{"compound": "*CH2C(C)C(CH2)CH2 + *O → *CH2C(C)C(CH)CH2 + *OH on Ru(10-15)", "method": "r2SCAN+rVV10//rev-vdW-DF2", "remark": "not checked against measurements", "reaction energy with each species adsorbed separately [eV]": 0.17}
{"compound": "isolated neutral Li–Mn diatomic system", "system": "lowest unrestricted SCF solution located", "method": "scalar-relativistic r2SCAN", "net unpaired electron count at an internuclear distance of 0.07 Å": 2, "net unpaired electron count at an internuclear distance of 0.1 Å": 2, "net unpaired electron count at an internuclear distance of 0.125 Å": 2, "net unpaired electron count at an internuclear distance of 0.15 Å": 2, "net unpaired electron count at an internuclear distance of 0.2 Å": 2, "net unpaired electron count at an internuclear distance of 0.25 Å": 2}
{"compound": "OsAl (CsCl type) (2 1 0) APB, Os-rich, displacement vector 1/2[1 -1 1]", "method": "DFT (PBEsol)", "remark": "not checked against measurements", "γ_APB at μ_Al = μ_Al(elemental) [J/m²]": 1.046}
{"compound": "an O vacancy with added F near the interface of amorphous SiO2 on amorphous InGaZnO4", "system": "2.2 Å into the amorphous InGaZnO4 from interface 2", "method": "HSE06 hybrid DFT", "remark": "one site in one model; the defect moves or rebonds away from this site; an unsure charge correction; a lower structure may be missing; not checked against measurements", "binding energy relative to interstitial F 5.1 Å into amorphous InGaZnO4, bound positive, Fermi level at the amorphous InGaZnO4 valence band edge [eV]": -1.60, "Eb (positive if bound) vs. interstitial F 5.1 Å into amorphous InGaZnO4, EF at mid-gap of amorphous InGaZnO4 [eV]": 1.03, "Eb (positive if bound) vs. interstitial F 5.1 Å into amorphous InGaZnO4, EF at the conduction band minimum of amorphous InGaZnO4 [eV]": 1.43}
{"compound": "indium zinc oxide (amorphous, 2 In per 1 Zn)", "system": "O atom (bonded to 3 In; 3.21 Å from the defect) at interstitial H (charge +1; as a hydroxyl; nearest metals Zn at 2.3 Å, In at 2.6 Å, In at 2.7 Å, In at 2.8 Å and In at 2.8 Å)", "method": "HSE06 on r2SCAN geometries", "remark": "such values missed their lab check; a learned potential made the glass; the sign means little, as η is near 1", "¹⁷O C_Q [MHz]": -4.83}
{"compound": "Sn-N bond breaking by aqueous HCl etchant on surface-oxidized Sn nitride (surface cluster model Sn(OH)3-NHSn(OH)3)", "system": "pathway with the new ligand coordinating to the metal first, 3 additional explicit waters, preformed etchant complex at 1 mol/L", "method": "PBE0-D3(BJ)/SMD//B3LYP-D4", "remark": "this method missed its lab check; the metal has fewer neighbors than in many solids, so may react far more easily than its film; the metal may hold too few waters; ωB97M-V's barriers on metals are below measured ones; forms with a further bridge, which can be much lower, were left out", "ΔG‡(25 °C, largest rise from reactants or any earlier minimum) [kJ/mol]": 51.2, "per-bond log10 TST rate (rate in s⁻¹) for 1 M preassociated etchant at T = 25 °C": 3.8}
{"compound": "one Sb atom on free-standing monolayer 1H-WS2 with a vacancy of one W and three of its S neighbours (cut from the upper face)", "system": "where it lands from above, in a periodic sheet of 77 atoms", "method": "HSE06+rVV10 on r2SCAN+rVV10 geometries", "highest occupied eigenvalue aligned to the electrostatic vacuum potential on the atom's side [eV]": -5.68, "E_LUMO − E_vac (atom side) [eV]": -4.92}
{"compound": "gallium zinc oxide (amorphous, 2 Ga per 1 Zn)", "system": "Ga atom (bonded to 4 O; 2.46 Å from the defect) at an O vacancy holding two H (charge +2; as one H on metal and a hydroxyl; the missing O was bonded to 3 Ga; nearest metals Ga at 1.6 Å, Ga at 2.0 Å, Ga at 2.7 Å, Ga at 3.4 Å and Ga at 3.4 Å)", "method": "HSE06 on r2SCAN geometries", "remark": "such values missed their lab check; a learned potential made the glass; includes a lasting rearrangement of the glass", "NQCC C_Q for Ga-71 [MHz]": 21.7}
{"compound": "the gas-phase reaction TeEt2 + H2O → TeEt(OH) + C2H6", "method": "r2SCAN-D4//PBE0-D3(BJ)", "remark": "not checked against measurements; the barrier from the reactants' complex may be much higher", "single-step enthalpy of the transition state relative to separated reactants at 298 K [kJ/mol]": 234.1}
{"compound": "adlayer of tmeda on Ni/Si-terminated NiSi(010) (axes b < a < c)", "system": "1.16 nm² cell, tmeda: tetramethylethylenediamine", "method": "rev-vdW-DF2", "work function at a coverage of 1.7 per nm² [eV]": 2.75, "adsorbate Bader charge, averaged over the adlayer, at 1.7 adsorbates/nm² [e]": -0.03, "work function at a coverage of 2.6 per nm² [eV]": 2.50, "adsorbate Bader charge, averaged over the adlayer, at 2.6 adsorbates/nm² [e]": -0.04}
{"compound": "monoclinic ZrO2", "system": "Re dopant on a Zr site (Re(Zr)), total magnetic moment 1 μB for q = +2 and 2 μB for q = +1", "method": "DD-r2SCAN", "remark": "the host also self-traps holes; such values missed their lab check", "vertical photoluminescence energy for hole capture at charge +1 [eV]": 1.25, "vertical optical ionization energy, hole to the valence band, initial charge state +2 [eV]": 3.27}
{"compound": "baddeleyite-type HfO2", "system": "Co in an interstitial position (Co(i)), charge +2, spin 1/2, about Ci symmetry, nucleus: Hf with 7 O at 2.02 to 2.27 Å, 4.69 Å from the atom with the most spin, mean of 2 alike", "method": "PBEsol on HSE06 geometries", "remark": "hardly checked against measurements for such a metal; the isotropic part lacks core polarization", "isotropic hyperfine coupling constant of ¹⁷⁷Hf [MHz]": 2.84, "axial hyperfine constant b of hafnium-177 with A∥ = a + 2b [MHz]": 0.72}
{"compound": "Li_i in amorphous Al3O3N", "system": "+1 charge state, Fermi level at the middle of the gap, averaged over supercells using the most stable site in each", "method": "DD-PBE0 on r2SCAN geometries", "remark": "not checked against measurements; a learned potential made the glass", "solution energy with a gas-phase Li atom as reference [eV]": -3.55}
{"compound": "CH4 adsorbate on F-modified α-cristobalite SiO2(101) (F: 4.9 nm⁻²)", "system": "intact molecule, surface coverage 0.61 nm^-2", "method": "r2SCAN+rVV10", "minimum non-bonding separation of adsorbate H from surface O [Å]": 2.76, "largest Δr(C–H) upon adsorption [Å]": 0.001}
{"compound": "(2×1) Si(001) with H termination everywhere else", "system": "gain peak (mostly the antisymmetric deformation of CH3 bonded to Si) in the infrared difference spectrum (after less before, reacting groups only, field normal to the surface, 20 cm-1 line width) of the step SiH3CH3(g) → SiH2CH3* + H* (at the two atoms of one dimer (bare Ge and bare Ge)), cell area 2.4 nm²", "method": "r2SCAN+rVV10", "remark": "not checked against measurements; this method's intensities are noisy on Si and Ge, and weak ones by twofold or more; the product may have lower forms", "increase in infrared intensity per cell (equivalent single line of the same height) [km/mol]": 11}
{"compound": "Ta(NMe2)5 adsorbed on 4H-SiC(0001), with one H on each top Si atom", "system": "intact molecule, surface coverage 1.02 nm^-2", "method": "rev-vdW-DF2//r2SCAN+rVV10", "remark": "not checked against measurements", "adsorption energy (negative if bound) [eV]": -0.64}
{"compound": "sapphire (Al2O3)", "system": "Hf dopant on an Al site (Hf(Al)), defects of charge +1, no scattering by free electrons or holes, mean over crystal directions", "method": "PBEsol (partly with r2SCAN force constants) + T-matrix and Boltzmann transport", "remark": "the same calculation in r2SCAN missed its lab check on dopants that give free carriers; the defect's scattering is probably a little low; may not be converged in the phonon mesh", "lattice thermal conductivity κL (300 K, 1e17 defects/cm³) [W/m-K]": 36.4, "lattice thermal conductivity at room temperature for a defect concentration of 1 × 10¹⁸ cm⁻³ [W/m-K]": 36.0, "phononic thermal conductivity at room temperature with 1 × 10¹⁹ defects per cubic centimetre [W/m-K]": 33.6, "phononic thermal conductivity at room temperature with 1 × 10²⁰ defects per cubic centimeter [W/m-K]": 24.9, "lattice part of the thermal conductivity at room temperature with 1 × 10²¹ defects per cm³ [W/m-K]": 10.6}
{"compound": "subsurface F interstitial in Mo(110)", "system": "5.3 F/nm² adlayer (3 per cell), weakest-bound atom placed in its most stable position 2.15 to 4.3 Å beneath the surface, all others adsorbed", "method": "BEEF-vdW on rescaled rev-vdW-DF2 geometries", "remark": "the same calculation in rev-vdW-DF2 missed its lab check on pure metals", "energy relative to the adsorbed state F* [eV]": 5.24}
{"compound": "gas-phase ligand-exchange reaction MoF6 + Al(C2H5)3 → Mo(C2H5)F5 + Al(C2H5)2F", "method": "PBE0-D3(BJ)//ωB97X-D3(BJ)", "remark": "not checked against measurements", "enthalpy of the singlet transition state relative to the separated reactants at 298 K [kJ/mol]": -7.5}
{"compound": "a free-standing (111) film of 10 cation layers cut from monoclinic (P21/c) Hf0.5Zr0.5O2", "system": "Hf and Zr in alternate planes, bare", "method": "r2SCAN+rVV10", "remark": "this method missed its lab check", "cation layer 1–2 spacing change vs. bulk (layer 1 on the higher-E_vac side) [%]": -0.2, "cation layer 2–3 spacing change vs. bulk (layer 1 on the higher-E_vac side) [%]": 0.2, "cation layer 3–4 spacing change vs. bulk (layer 1 on the higher-E_vac side) [%]": 0.1, "cation layer 4–5 spacing change vs. bulk (layer 1 on the higher-E_vac side) [%]": 0.0, "cation layer 5–6 spacing change vs. bulk (layer 1 on the higher-E_vac side) [%]": 0.0, "cation layer 6–7 spacing change vs. bulk (layer 1 on the higher-E_vac side) [%]": 0.1}
{"compound": "fluorine-on-oxygen substitutional defect in Ga2O3 (amorphous)", "system": "mean over sites, EF = E_CBM, vs. ½F2 and ½O2", "method": "HISS", "remark": "a learned potential made the glass; not checked against measurements", "defect formation energy, q = +1 [eV]": 0.91, "defect formation energy, q = -1 [eV]": 0.16}
{"compound": "bare W(110)", "system": "reaction Mo(MeCp)(CO)2(NO) → O* + C8H7MoNO2* (Mo(MeCp)(CO)2(NO) = dicarbonyl(methylcyclopentadienyl)(nitrosyl)molybdenum) at a full inhibitor layer of aniline (bound by aniline → C6H6N* + ½ H2; 2.0 per nm²), less one molecule per cell,, 1.48 nm² cell", "method": "rev-vdW-DF2//r2SCAN+rVV10", "remark": "not checked against measurements", "ΔETS (vs. separated reactants) [eV]": -5.05, "activation energy from the adsorbed state [eV]": 0.53, "reaction energy before product desorption, relative to the separated reactants [eV]": -8.32}
{"compound": "InP", "space_group": "F-43m, No. 216", "system": "intrinsic stacking fault (ISF) on (111), stretched by 3% perpendicular to the plane, with the work term for that constant stress included, periodic images 49 Å apart", "method": "TASK on r2SCAN geometries", "remark": "not checked against measurements; a shift away from the gap comes only from the repetition", "theoretical decrease in band gap [eV]": -0.004, "ΔEv relative to the perfect crystal [eV]": 0.006, "ΔEc relative to the perfect crystal (positive = higher in energy) [eV]": 0.010}
{"compound": "wurtzite GaN", "space_group": "P63mc", "system": "W on Ga's site, net spin 1 μB at charge +2 and 2 μB at charge +1", "method": "HSE06 hybrid DFT", "remark": "from an extrapolated curve; such barriers missed their lab check, and real ones can be far lower", "classical thermal barrier for hole capture from the 1D configuration-coordinate model, starting charge state +1 [eV]": 0.63}
{"compound": "indium zinc oxide (amorphous, 1 In per 1 Zn)", "system": "In atom (neighbours O at 2.10, 2.11, 2.13, 2.32 and 2.53 Å; nearest metal Zn at 3.10 Å; 2.11 Å from the defect) at an O vacancy (charge +1; the missing O was bonded to 1 In and 2 Zn; nearest metals Zn at 1.7 Å, Zn at 1.9 Å, In at 2.1 Å, Zn at 3.4 Å and Zn at 3.5 Å)", "method": "LAK on r2SCAN geometries", "remark": "a learned potential made the glass; this form is never the stable one in HSE06", "s-orbital spin population in the atom's PAW sphere [electrons]": 0.009, "p-orbital spin population in the atom's PAW sphere [electrons]": 0.021, "d-orbital spin population in the atom's PAW sphere [electrons]": 0.008}
{"compound": "bulk MgCl2", "space_group": "R-3m", "system": "etch reaction MgCl2(s) + Hacnac(g) → MgCl(acnac)(g) + HCl(g) (acnac = 4-iminopent-2-en-2-olate)", "method": "rev-vdW-DF2//r2SCAN+rVV10", "remark": "only r2SCAN+rVV10 has a lab check's verdict", "overall ΔE per removed atom [eV]": 2.00}
{"compound": "gaseous BH(NH2)2⁺", "system": "doublet, cation of: diaminoborane", "method": "ωB97X-D3(BJ)", "zero point energy (ZPE) [eV]": 1.798, "lowest vibrational frequency in the harmonic approximation [cm^-1]": 374, "harmonic wavenumber of the highest-frequency mode [cm^-1]": 3612}
{"compound": "reduced-density amorphous InGaZnO4 (ρ = 5.53 g cm⁻³)", "system": "O atom (bonded to 2 Ga and 1 Zn; 3.46 Å from the defect) at interstitial H (charge +1; as a hydroxyl; nearest metals Zn at 2.4 Å, Ga at 2.6 Å, Ga at 2.6 Å, In at 3.1 Å and Zn at 3.2 Å)", "method": "r2SCAN meta-GGA", "remark": "such values missed their lab check; a learned potential made the glass", "¹⁷O C_Q [MHz]": -5.24, "quadrupolar asymmetry": 0.46}
{"compound": "Ta4N5", "space_group": "I4/m, #87", "system": "Ag-on-N substitution, most stable of the symmetry-inequivalent sites", "method": "r2SCAN meta-GGA", "Ag Bader charge [e]": -0.13, "μ(Ag) [μ_B]": 0.0, "relaxation volume ΔV_rel [Å³]": 7.4, "shortest Ag-N interatomic distance [Å]": 2.36, "shortest Ag-Ta interatomic distance [Å]": 2.67}
{"compound": "AlH(CH2CHCH2)(ads) → AlH(ads) + CH2CHCH2(ads) on mixed-terminated (Al/Ir) IrAl(110)", "method": "harmonic transition-state theory on rev-vdW-DF2", "remark": "this method missed its lab check on barriers", "log10 of the rate constant of the forward reaction in s⁻¹ at 200 °C": 7.5, "log10 of the rate constant of the forward reaction in s⁻¹ at 300 °C": 8.4, "log10 of the rate constant of the forward reaction in s⁻¹ at 400 °C": 9.1, "log₁₀(k_−1/s⁻¹), reverse step, per site with θ = 1 for each reacting adsorbate, T = 300 °C": 6.0}
{"compound": "MoSi2", "space_group": "I4/mmm", "system": "dissolved Cu, rich limits set by the pure elements or spontaneous vacancies, ignoring other compounds", "method": "PBEsol on r2SCAN geometries", "remark": "the same calculation in r2SCAN missed its lab check; may not be converged with the cell's size; this route is in doubt", "equilibrium activation energy Q for diffusion via Mo vacancies in the Mo-rich limit, measured from its lowest-energy site [eV]": 12.41, "equilibrium activation energy Q for diffusion via Si vacancies in the Mo-rich limit, measured from its lowest-energy site [eV]": 2.70, "equilibrium activation energy Q for diffusion via Mo vacancies in the Si-rich limit, measured from its lowest-energy site [eV]": 8.02, "equilibrium activation energy Q for diffusion via Si vacancies in the Si-rich limit, measured from its lowest-energy site [eV]": 3.73}
{"compound": "sulfur at the Σ3 (111)[1-10] symmetric tilt grain boundary in fcc copper", "system": "one segregated atom for every 0.66 nm² of boundary", "method": "RPBE", "remark": "the same calculation in r2SCAN missed its lab check", "segregation energy at the most stable site, relative to a substitutional site in bulk Cu (negative = favorable segregation) [eV]": -0.01}